DFT results

4H-germanium(0001) surface (No. 194), 6.7-Å-thick slab passivated with hydrogen / DFT-PBEsol / ionization potential 4.5 eV